Calculated properties

* HfZrNi₄Si₄ (space group #65): DFT (r2SCAN) ΔE_f -0.8 eV per atom
* Cr₂RhCu (space group #123): PET-OMat-S (machine-learned potential) ΔE_f 0.2 eV per atom
* K₂Zn₂STeSe (space group #8): DFT (r2SCAN) (remark: doubtful: it includes the strain energy of another functional's geometry) ΔE_f -1.1 eV per atom
* MgIn₂AlSn₂ (space group #72): SOGGA11 (remark: doubtful: it includes the strain energy of another functional's geometry) ΔE_f -0.1 eV per atom
* YZr₄Mn₅ (space group #123): DFT (r2SCAN) (remark: doubtful: it includes the strain energy of another functional's geometry) ΔE_f 0.1 eV per atom
* SrCa₄O₅ (space group #12): RPA@r²SCAN (remark: doubtful: it includes the strain energy of another functional's geometry) ΔE_f -3.2 eV per atom
* K₃NbO₄ (space group #121): SevenNet-l3i5 (machine-learned potential) ΔE_f -2.2 eV per atom
* C₂CdN₂Se₂ (space group #14): DFT (r2SCAN) (remark: doubtful: it includes the strain energy of another functional's geometry) ΔE_f 0.2 eV per atom
* Ge2SnCl7F (space group Cm): DFT (r2SCAN) (remark: doubtful: it includes the strain energy of another functional's geometry) ΔE_f -1.1 eV per atom
* Ca₂Fe₂Ge₂C (space group #12): DFT (LDA) (remark: doubtful: it includes the strain energy of another functional's geometry) ΔE_f -0.5 eV per atom
* neptunium trihydride (space group #164): GAM (remark: doubtful: it includes the strain energy of another functional's geometry) ΔE_f -0.4 eV per atom
* Mg₃HgTeSe₃ (space group #46): SCAN (remark: doubtful: it includes the strain energy of another functional's geometry) ΔE_f -1.0 eV per atom
* U₂NiZnSn₂ (space group #187): SOGGA11 (remark: doubtful) ΔE_f 0.1 eV per atom
* Co₅CuAl₆ (space group #65): DFT-PBEsol ΔE_f -0.5 eV per atom
* Ti₄CoAu (space group #123): LAK (remark: doubtful: it includes the strain energy of another functional's geometry) ΔE_f -0.3 eV per atom
* Ba₂Cu₂STeF₂ (space group #99): hybrid DFT (HSE06) ΔE_f -2.2 eV per atom
* NbMo₂Mn₆Si₃ (space group #12): hybrid DFT (HSE06) ΔE_f 0.5 eV per atom
* ZrW₂TaSi₄ (space group #12): hybrid DFT (HSE06) (remark: doubtful: it includes the strain energy of another functional's geometry) ΔE_f -0.1 eV per atom
* cobalt monoaluminide (space group #166): DFT-PBEsol ΔE_f -0.2 eV per atom; vs experiment: CoAl (CsCl type, Pm-3m): formation enthalpy = -26.4 kcal/mol
* ZnAuAg₃ (space group #1): PET-MAD-S 1.6 (machine-learned potential) ΔE_f -0.1 eV per atom
* plutonium monosilicide (space group #62): SevenNet-0 (machine-learned potential) ΔE_f -0.5 eV per atom
* La2Pd2Cd (space group P4/mbm): AM05 (remark: doubtful: it includes the strain energy of another functional's geometry) ΔE_f -0.7 eV per atom
* Rb₂KAu₃Bi₂ (space group #166): MS0 (remark: doubtful: it includes the strain energy of another functional's geometry) ΔE_f -0.4 eV per atom
* Zn₃S₂Te (space group #186): DFT (LDA) (remark: doubtful: it includes the strain energy of another functional's geometry) ΔE_f -0.6 eV per atom
* Mo2P (space group I4/mcm): SG4 ΔE_f -0.4 eV per atom
* Mg₂CdZnS₄ (space group #156), 30% unlike-species pairs, P3m1 ordering: PBEsol+D3(BJ) (remark: doubtful: it includes the strain energy of another functional's geometry) ΔE_f -1.1 eV per atom
* gallium monosulfide (space group #194), starting from the NiAs-type structure: DFT (r2SCAN) ΔE_f -0.4 eV per atom; vs experiment: GaS (hexagonal, P63/mmc): formation enthalpy = -209.2 kJ/mol (298 K)
* Zr₄PtGa (space group #97): PET-OMAD-S (machine-learned potential) ΔE_f -0.6 eV per atom
* ZrSi₃C₄ (space group #38): RPA@r²SCAN ΔE_f -0.1 eV per atom
* Mg₂YPO₆ (space group #146): DFT (LDA) ΔE_f -3.0 eV per atom
* CrMnPd6 (space group P4/mmm): PET-OMat-S (machine-learned potential) ΔE_f -0.2 eV per atom
* Hf₄TiSe₈Te₂ (space group #156): hybrid DFT (HSE06) (remark: doubtful: it includes the strain energy of another functional's geometry) ΔE_f -1.4 eV per atom